Calculated properties

compound; case; method; remark; result
SiMe3(OH) adsorbed on Si(111), with one H on each top Si atom; adsorbed without dissociation, 0.87/nm²; r2SCAN+rVV10; -; "net Bader charge of the adsorbate -0.02 e; adsorption-induced vacuum level shift 0.15 eV"
P42/nmc-phase HfO2 whose cation sites are 3.12% Ba and whose O sites are 1.56% vacant, the vacancies compensating the dopant; polar-phase (111) in-plane lattice, ε∥ = +3%, this phase in its lowest-energy epitaxial orientation, single quasirandom Hf31BaO63 supercell; r2SCAN+rVV10; the tetragonal cell is distorted, and is tetragonal only on average; "Bader charge of Ba (average) 1.55 e; Bader charge of Hf (average) 2.73 e; Bader charge of O (average) -1.37 e"
amorphous InGaZnO4 of low density (5.53 g/cm³); "O atom (bonded to 2 In, 1 Ga and 1 Zn; 3.07 Å from the defect) at an O vacancy (charge 0; the missing O was bonded to 2 In and 2 Zn; nearest metals In at 1.6 Å, In at 1.9 Å, Zn at 2.4 Å, Zn at 3.1 Å and Ga at 3.6 Å)"; r2SCAN; "not checked against measurements; a learned potential made the glass; with the core hole its sign may differ"; "initial-state oxygen 1s core-electron binding energy minus its mean value in the film without defects 0.27 eV; defect-induced initial-state shift in the O 1s binding energy of the same atom -0.13 eV"
ZnCl2 + AlH(CH3)2 → ZnHCl + Al(CH3)2Cl (gas-phase ligand exchange); -; CCSD(T)//ωB97X-D3(BJ); not checked against measurements; 298 K reaction enthalpy -56.5 kJ/mol